Calculated properties

1. silica (SiO₂) in Fddd, #70, biaxially strained by -0.5% in the (001) plane: DFT-PBEsol a 4.715 Å, lattice constant b 9.436 Å, lattice constant c 14.89 Å, density ρ 2.410 g/cc, average nearest-neighbour interatomic distance 1.615 Å, minimum first-shell distance around Si 1.609 Å [observed: unstrained SiO2 (amorphous, fused quartz glass): density = 2.2 g/cm³ (293 K)]